First-principles data

At the DFT (r2SCAN) level, Ru substituting for Rh in TaRhNiCu (I-4m2) (20% Ru) shows an electronic DOS in a window of about ±0.4 eV centered on the Fermi energy of 0.467 states/eV per atom. At the MACE-MPA-0 (machine-learned potential) level, Sc3Ni8In (P3m1, trigonal) shows an arithmetic mean of the Voigt and Reuss shear moduli of 57.27 GPa, a polycrystalline Young's modulus (Hill) of 150.3 GPa, a second-order elastic constant C11 of 229.1 GPa, a second-order elastic constant C12 of 99.68 GPa, a second-order elastic constant C13 of 81.60 GPa and a second-order elastic constant C33 of 215.6 GPa. At the HSEsol level, the Sc2MnRh3 (010) surface (Cmmm, orthorhombic) (19.7 Å thick film) shows a workfunction of 3.98 eV. At the optPBE-vdW level, Ru2Co2NiRh (Pmm2, orthorhombic) shows a calculated band gap of 0.00 eV. At the MACE-MPA-0 (machine-learned potential) level, the Hf4Se (100) surface (I-42d, tetragonal) (16.5 Å thick film) shows a surface energy of 1.26 J/m2. At the RS-DDH level, a Pt_W center in BaWO4 (C2/c, monoclinic) (1 out of 4) shows a calculated largest gap near E_F of 3.683 eV and a calculated E_LUMO − E_HOMO of 3.683 eV. According to DFT (r2SCAN), the (100) surface of WRhPtNi (I-4m2) (3.8 Å film) has an electronic DOS in a window of about ±0.2 eV centered on the Fermi energy of 1.112 states/eV per atom. At the hybrid DFT (HSE06) level, the (010) surface of V5Ru6Si (Cmmm) (6.3 Å film) shows a workfunction of 4.99 eV. According to DFT (r2SCAN), a Cd_Al center in beta-Mn-type Mo3Al2C (1 out of 8) has an electronic DOS in a window of about ±0.4 eV centered on the Fermi energy of 0.598 states/eV per atom. According to r2SCAN+rVV10, a neutral Se_S center (site 2 of 4) in Pb4S3Se (P-1, triclinic) (32 atoms per supercell, pure elements as reference) has an E_f of 0.16 eV. At the hybrid DFT (HSE06) level, the InGaAs2 (110) surface (I-42d, tetragonal) (6.2 Å thick film) shows a surface energy of 0.63 J/m2. At the DFT-PBEsol level, the (100) surface of VPd5Au2 (I4/mmm) (7.9 Å film) shows a ⟨d_NN⟩ of 2.606 Å, a film thickness (nucleus to nucleus) of 6.072 Å and a separation of the closest pair of atoms of 2.434 Å. At the hybrid DFT (HSE06) level, the CsHSe (11-20) surface (R3m, rhombohedral) (14.0 Å thick film) shows an ionization potential (IP) of 5.05 eV. According to DFT-PBEsol, Sr3Ir2Ga4 (C2/m) has a lowest Γ-point phonon frequency excluding acoustic modes (imaginary reported as negative) of 46.40 cm⁻¹. According to DFT (r2SCAN), Mg2HgSe3 (Cc, monoclinic) has a lattice constant a of 7.369 Å, a cell length b of 12.76 Å and a c of 7.391 Å. According to BEEF-vdW, half-Heusler TiRhSb has a second-order elastic constant C44 of 57.52 GPa, a Poisson's ratio ν_H in the Hill approximation of 0.327, a longitudinal wave velocity of the polycrystalline aggregate of 5.137 km s⁻¹, a S-wave velocity of the polycrystalline material of 2.604 km s⁻¹ and a θ_D from the mean sound velocity of 323.1 K.